DFT results

PBEsol run on Sr2MgAu3Al4 [C222], Si_Al center (site 1 of 3), 1 of 12 replaced finished: substitution energy = 0.3 eV
r2SCAN run on Cd3ZnS3Te [P1] finished: atomic volume = 26 Å³/atom
AM05 run on Mg2ZnO3 [I4/mmm] finished: theoretical widest DOS gap near the Fermi level E_F = 2.495 eV, theoretical HOMO-LUMO gap = 2.495 eV
r²SCAN+SOC run on Zr2Mo2C3(11-20) surface [R3m], 4.7 Å thick layer finished: N(E) within ~0.2 eV of E_F = 0.513 states/eV per atom
r²SCAN+D3(BJ) run on Ta2Mo2S5Se3 [P3m1], S_Se (q = 0) center (site 2 of 3), 48 atoms per supercell (remark: doubtful: the cells may differ in a second way, such as a distortion that only some of them made, so their differences needn't come from the stated change) finished: N(E) within ~0.4 eV of E_F = 0.335 states/eV per atom
r2SCAN run on Ga2BN2P(100) surface [Imm2], 6.4 Å thick layer finished: surface formation energy = 1.2 J/m²
r2SCAN run on MgZrO3 [R-3] finished: E_f = -3.4 eV/atom
LDA run on NaSO2Br [P2_1/m], S_Br (q = 0) center, 30 atoms per supercell finished: cell spin magnetic moment = 1 μB, maximum site-projected spin moment = 0.328 μB
TM run on fluorite-type PtAl2 [Fm-3m], V substituting for Pt, 1 in 8 finished: N(E) within ~0.4 eV of E_F = 0.493 states/eV per atom, degree of spin polarisation around E_F = -3.13 %, cell spin magnetic moment = 1.349 μB, maximum site-projected spin moment = 0.970 μB
r²SCAN+rVV10 run on Sn2Pt2S3Se5 [P3m1], Vac_Sn (q = 0) center (site 2 of 2), 48 atoms per supercell finished: average nearest-neighbor outward relaxation at the defect site = 0.166 Å, maximum host-atom displacement Δr_max = 0.505 Å
PET-OMat-S (machine-learned potential) run on Hf3N4(11-20) surface [R-3m], 6.8 Å thick layer finished: surface formation energy = 1.9 J/m²
PBEsol run on NbAu2 [P6/mmm], Sb substituting for Au, 1 in 18 (remark: doubtful) finished: substitution energy = 1.6 eV
r2SCAN run on Sn2Si4C5Ge [P2], Sn_i (q = 0) center, 48 atoms per supercell finished: maximum host-atom displacement Δr_max = 1.310 Å
BEEF-vdW run on Au5Ag4Al [P4/mmm], Pb substituting for Al, 1 in 4 (remark: doubtful: it includes the strain energy of another functional's geometry) finished: substitution energy = 2.2 eV
PBEsol run on Mg2CdZnTe4 [Cm] finished: hole effective mass m_h* harmonically averaged over directions = 0.350 m_0, Voigt–Reuss–Hill shear modulus = 13.81 GPa, Young's modulus (Voigt–Reuss–Hill average) = 37.16 GPa, highest zone-center phonon frequency of the computed cell = 264.6 cm⁻¹, enthalpy of mixing ΔH_mix from the Cm end members Cd3ZnTe4 and Mg3ZnTe4 = 1.102 meV/atom, Poisson's ratio (Hill) = 0.346
r2SCAN run on CaLaAuCu [F-43m], Vac_Au (q = 0) center, 32 atoms per supercell finished: average nearest-neighbor outward relaxation at the defect site = 0.007 Å, maximum host-atom displacement Δr_max = 0.030 Å
TASK run on BaSrPt2In4 [P-1] finished: N(E) within ~0.4 eV of E_F = 0.356 states/eV per atom
r²SCAN+D3(BJ) run on BiSbAs2 [R3m], Ge_Sb center, 1 of 7 replaced finished: N(E) within ~0.4 eV of E_F = 0.156 states/eV per atom
r²SCAN+D3(BJ) run on La4CSe3(110) surface [P2/c], 10.7 Å thick layer finished: vacuum work function = 2.3 eV
MACE-MPA-0 (machine-learned potential) run on Pd3Ge4 [R-3m] finished: elastic stiffness coefficient c44 = 34.25 GPa, Poisson's ratio (Hill) = 0.420, polycrystalline P-wave velocity = 3.903 km/s, polycrystalline transverse sound velocity = 1.446 km/s, Debye temperature derived from elastic moduli = 187.1 K
PBEsol run on Fe6CoNi [P4/mmm] finished: magnetic moment = 2.2 μ_B/atom
LDA run on TaVGe [P4/nmm] finished: N(E) within ~0.4 eV of E_F = 0.604 states/eV per atom
PBEsol run on CaAgGa4(110) surface [C2/m], 10.2 Å thick layer (remark: doubtful: the cells may differ in a second way, such as a distortion that only some of them made, so their differences needn't come from the stated change) finished: vacuum work function = 4.1 eV
r2SCAN run on TiSiO4 [F-43m], Ti_Si (q = 0) center, relative to the pure elements, supercell of 24 atoms finished: defect formation energy = -0.2 eV
PBEsol run on Sr3Ga2As4 [C2/c], neutral Ga interstitial, 36-atom cell, from the pure elements finished: defect formation energy = 1.5 eV
LDA run on WRh3 [P6_3/mmc], Pd_Rh center, 1 of 18 replaced (remark: doubtful: it includes the strain energy of another functional's geometry) finished: substitution energy = 0.5 eV
HSE06 run on Cu3AsS4 [Pmn2_1], Ti_As center, 1 of 4 replaced (remark: doubtful: it includes the strain energy of another functional's geometry) finished: substitution energy = -2.9 eV
vdW-DF2 run on Cu2MoCl6 [R3] (remark: doubtful: it includes the strain energy of another functional's geometry) finished: E_f = -1.0 eV/atom
r²SCAN+SOC run on Sc4Sb3Se [Pmm2], S_Se center, 1 of 4 replaced finished: N(E) within ~0.4 eV of E_F = 0.377 states/eV per atom
PBEsol run on Y2CuNi3Ge4 [P-4m2], Pb_Ge center (site 2 of 3), 1 of 12 replaced finished: N(E) within ~0.4 eV of E_F = 0.463 states/eV per atom
r2SCAN run on La2PtSi2 [C2/m] finished: unit-cell edge length a = 11.24 Å, b-axis length = 4.321 Å, c = 11.03 Å
r2SCAN run on Zr6RhSb2 [P31m], Rh_i (q = 0) center, 27 atoms per supercell finished: maximum host-atom displacement Δr_max = 0.490 Å